compound, case, theory, remark, result
α-quartz SiO₂(0001) slab at a geminal hydroxyl coverage of 9.7 OH/nm², "etch step (*O)Si(OH)3 + HF(g) → *OH + SiF(OH)3(g) (HF breaking the last Si-O back bond; once the site has reacted with 1 H2O), in-plane cell area of 1.44 nm²", r2SCAN+rVV10, this method missed its lab check on barriers, "E_a (from the adsorbed state) 1.08 eV; energy of the transition state with respect to the infinitely separated reactants 0.73 eV; reverse activation barrier with respect to the adsorbed final state 1.47 eV; effective barrier (largest energy rise from an earlier to a later state along the pathway, including desorption) 1.21 eV"
otherwise H-terminated Si(001)-(2×1) with rebonded SB steps, "reaction SiH2(g) → SiH2* (addition to dangling bonds; the Si atom bridges the two sites) at the two atoms of the upper terrace's last dimer (bare Si and bare Si), surface supercell of 4.73 nm²", r2SCAN+rVV10, this method missed its lab check on barriers; no saddle was found, E_a from the start of the path 0.00 eV